| Formula | Case | Functional | Remark | Segregation energy at the most favourable site relative to the corresponding bulk NiSi site, negative if bound [eV] |
|---|---|---|---|---|
| H interstitial at the (110) twin boundary of MnP-type NiSi | 1.47 solute atoms/nm² | GGA-PBEsol | not checked against measurements | -0.05 |